crystal	symmetry	method	energy above hull (E_hull) [meV/atom]	mass density [g/cm³]
C4H17MnN3O10S	P-1	r2SCAN+U+rVV10	101	1.77